First-principles data

With SG4, we obtain for ZnHg2STe2 (P3m1) a formation energy per atom of -0.16 eV per atom.
Calculations on tetragonal RbBaCl<sub>3</sub> (P4/mbm) with PBEsol yield a lowest Γ-point phonon frequency excluding acoustic modes (imaginary reported as negative) of -47.58 cm⁻¹.
With PET-OMAD-S (machine-learned potential), we obtain for monoclinic ordered NiGe<sub>0.5</sub>Si<sub>0.5</sub> (P2<sub>1</sub>/m) ((001)-plane biaxial strain: -1%) a volume per atom of 12.4 Å^3/atom.
Calculations on trigonal ordered Hg<sub>0.375</sub>Cd<sub>0.625</sub>S<sub>0.875</sub>Se<sub>0.125</sub> (P3m1) with PBEsol yield a formation energy per atom of -0.44 eV per atom.